Calculated properties

Formula  Space group  System  Theory  Remark  Formation energy [eV per atom]
Al₃As₅In₂  Cm  -  r²SCAN+rVV10  -  -0.50
Mn₂ReTa₄W  Pmm2  -  DFT (PBEsol)  -  -0.23
AuRu₂Ti₃  P4/mmm  -  r2SCAN meta-GGA  -  -0.65
Pt₂Te  P6₃/mmc  -  r²SCAN+SOC  doubtful: it includes the strain energy of another functional's geometry  -0.14
Br₁₀NiY₆  P1̄  -  DFT-LDA  doubtful: it includes the strain energy of another functional's geometry  -1.89
AsAuO₄  C2/c  -  HSE06 hybrid DFT  -  -0.74
InNa₃P₂  P2₁/c  -  OFR2  doubtful: it includes the strain energy of another functional's geometry  -0.47
Sb2SSe2  R-3m  sheet, 1 layer  r²SCAN+D3(BJ)  -  -0.24
Ir₄NiY₅  P4/mmm  -  HSE06 hybrid DFT  doubtful: it includes the strain energy of another functional's geometry  -0.82
B₂CoNi  Pmc2₁  -  r2SCAN meta-GGA  -  -0.26
Se₃TeW₂  P2/m  -  r²SCAN+D3(BJ)-ATM  -  -0.47
CsHg₃RbS₈Sn₂  P1  -  MACE-MPA-0 (machine-learned potential)  doubtful: it relaxed to a cell whose proportions differ from the given one's by over 8%  -0.53
AgCaInMgSe₄  I4̄  -  DFT (PBEsol)  -  -0.90
Mg4ScZn5  P4/mmm  -  AM05  doubtful: it includes the strain energy of another functional's geometry  -0.07
Au₂CuSn₄  C2/m  -  rev-vdW-DF2  doubtful: it includes the strain energy of another functional's geometry  -0.04
Ga₃Nb₄Ta  I4/mcm  -  r2SCAN meta-GGA  -  -0.40
KRh2P2  I4/mmm  -  r²SCAN+D3(BJ)-ATM  -  -0.85
BiIn₂Sb₃Te₉  Cm  sheet, 1 layer  r²SCAN+D3(BJ)  -  -0.17
Hf₃S₂Se₈Ta₂  Cm  -  r²SCAN+D3(BJ)  -  -1.34
CoGa₄IrSc₂  Amm2  -  r2SCAN meta-GGA  -  -0.65
GaIn₃Se₄  Pm3̄m  -  r2SCAN meta-GGA  -  -0.50
Ag₃Co₂Cu₄In  Amm2  -  TM  doubtful: it includes the strain energy of another functional's geometry  0.12
MgGeN2  I-42d  -  r2SCAN meta-GGA  -  -0.71
Y2CuO4  Cmce  -  r2SCAN meta-GGA  -  -2.96